DFT results

crystal & symmetry & case & theory & remark & result \\
\hline
hexagonal Ru & P6$_3$/mmc, No. 194 & Cu–Cu solute pair (both atoms on Ru lattice sites), supercell of 96 sites, pair distance 3.78 Å, ideal sites 3.79 Å apart, 4 shared host neighbours & r2SCAN & this method missed its lab check on indium's pairs in Cu and Ag & binding energy of the complex (positive if association is favoured) 0.016 eV \\
NiSi & Pnma & As-N pair (As on Si's site and N off-centre on a vacant Ni site), MnP type structure, 96-site supercell, 3.21 Å apart, on lattice sites 3.93 Å apart, sharing 1 host neighbour, N beside 3 Si and 1 Ni & PBEsol on rescaled r²SCAN geometries & not checked against measurements; may include binding to the vacancy beside N; the interaction reaches far, so further shells and periodic images may matter & binding energy of the complex (positive if association is favoured) 0.114 eV \\
Mo & Im-3m & Cu-O pair (Cu on Mo's site and interstitial O), 108-site supercell, 2.66 Å apart, sharing no host neighbours, O beside 5 Mo & RPBE on rescaled r²SCAN geometries & not checked against measurements; the interaction reaches far, so further shells and periodic images may matter & binding energy of the complex (positive if association is favoured) 0.510 eV \\
RuAl & Pm-3m & Ti-H pair (Ti on Al's site and interstitial H), CsCl type structure, 108-site supercell, 1.90 Å apart, sharing 2 host neighbours, H beside 2 Ru and 1 Al & r2SCAN & not checked against measurements & binding energy of the complex (positive if association is favoured) 0.149 eV \\
cubic Co & Fm-3m, No. 225 & Ru_Co-O_i pair, 108-site supercell, 3.07 Å separation, 3 shared host neighbours, O coordinated by 6 Co, parallel moments & PBEsol on rescaled r²SCAN geometries & not checked against measurements & binding energy of the complex (positive if association is favoured) -0.045 eV \\
one Re atom on free-standing monolayer h-BN with a 21.8° tilt boundary of pentagons and heptagons, with N-N bonds & - & - & rev-vdW-DF2 on r²SCAN+rVV10 geometries & the same calculation in r2SCAN+rVV10 missed its lab check & E$_{bind}$ at the most favourable binding site, free-atom reference, positive when bound 2.41 eV; lowest-energy-site energy with respect to an adatom on the pristine monolayer -2.22 eV \\
Rh & Fm-3m & Cl-O pair (Cl on Rh's site and interstitial O), 108-site supercell, 2.30 Å apart, sharing no host neighbours, O beside 3 Rh & PBEsol on rescaled r²SCAN geometries & not checked against measurements; the interaction reaches far, so further shells and periodic images may matter & binding energy of the complex (positive if association is favoured) 1.112 eV \\
cubic Cu & Fm-3m, No. 225 & Mg–Mg solute pair (both atoms on Cu lattice sites), supercell of 108 sites, pair distance 3.54 Å, ideal sites 3.57 Å apart, 4 shared host neighbours & r2SCAN & this method missed its lab check on indium's pairs in Cu and Ag & binding energy of the complex (positive if association is favoured) 0.038 eV \\